First-principles data

tetragonal CsKPdH4 [I-4m2], neutral H(i), 56-atom cell, from the pure elements; HSE06; formation energy 0.94 eV
hexagonal BaSr2Ag6 [P6/mmm], neutral Ag(i), 27-atom cell; r2SCAN+D4; density of states within about 0.4 eV of the Fermi energy 0.383 states/eV per atom
orthorhombic TaMo3Rh2Co2 [Fmm2]; PBEsol; E_f -0.14 eV/atom
Mn3N2 [R-3c], (0001) surface, 9.1 Å film; LDA (remark: doubtful: it includes the strain energy of another functional's geometry); specific surface energy 1.32 J m⁻²
HfZrAg [I4mm], Ti substituting for Zr, 1 in 9; PET-OMat-S (machine-learned potential); substitution energy E_sub 0.27 eV
NaCl-type BaPo (110) surface, 12.5 Å film; HSE06; calculated bandgap energy 1.73 eV
orthorhombic TaWMo2 (010) surface [Immm], 4.5 Å film; HSE06; density of states within about 0.2 eV of the Fermi energy 1.020 states/eV per atom
hexagonal Ca2Pd3Sb (10-10) surface [P63/mmc], 9.7 Å film; r2SCAN; avg. NN distance r_NN 2.805 Å; slab thickness between the outermost nuclei 8.240 Å; min. internuclear distance 2.632 Å
cubic ordered Ta0.25Nb0.75C [Pm-3m], W(Ta), 1 in 4; PBEsol (remark: doubtful); substitution energy E_sub 1.53 eV
tetragonal Zr5AlPb2 [I4/mcm]; PBEsol; elastic stiffness coefficient c33 171.6 GPa; elastic stiffness coefficient c44 46.90 GPa; ν_VRH 0.283; longitudinal acoustic velocity (polycrystalline average) 4.638 km s⁻¹; polycrystalline transverse sound velocity 2.550 km s⁻¹; θ_D from the mean sound velocity 303.5 K
cubic ZrRh3B [Pm-3m], Au(Rh), 1 in 24; BLYP (remark: doubtful: it includes the strain energy of another functional's geometry); substitution energy E_sub 2.54 eV
rhombohedral LuTlS2 [R-3m]; r2SCAN; mean atomic volume 25.1 A^3/atom